RhTiP (F$\bar{4}$3m, cubic) by vdW-DF → calculated band gap 0.9 eV